Computed values

When Pt on the Ta site (Pt_Ta) in hexagonal tantalum(III) nitride (TaN) (space group #189) (most favorable crystallographically distinct site, rich conditions limited only by the pure elements or spontaneous vacancies, no other intermetallics or compounds included) is calculated with r2SCAN (remark: not checked against measurements; may not be converged with the cell's size), the solution energy of Pt under Ta-rich conditions, relative to bulk Pt is 4.27 eV and the solution energy of Pt under N-rich conditions, relative to bulk Pt is 1.57 eV.
When Pt on the Zr site (Pt_Zr) in m-zirconium(IV) oxide (net spin moment: 0 μB for charge -2, 1 μB for charge -3) is calculated with HSE06 (remark: one charge is never the lowest (negative U)), the (2−/3−) triple acceptor level above the valence band is 5.04 eV and the (2−/3−) triple acceptor level below the conduction band is 0.25 eV.
We ran HSE06 on the complex formed by Li on the Ga site and the H interstitial (Li_Ga–H_i) in hexagonal gallium mononitride (charge state 0, total spin 1/2, point group approx. Cs) and found that its total spin population on the Ga atoms is -0.02 electrons, its total spin population on the H atoms is 0.00 electrons, its total spin population on the Li atoms is 0.03 electrons and its total spin population on the N atoms is 0.98 electrons.
When the etch step (*Ge)GeBr3 + Br(g) → *Ge• + GeBr4(g) (Br• breaking the last Ge-Ge back bond; once the site has reacted with 2 HBr) on (2×1) Ge(100) with H on every dimer atom, one each (1.28 nm² supercell) is calculated with RPBE//r2SCAN+rVV10 (remark: not checked against measurements; its electronic state is in doubt; without the halogen atom's spin-orbit coupling), the ΔE_rxn (separated reactants → adsorbed products, before desorption) is -1.78 eV.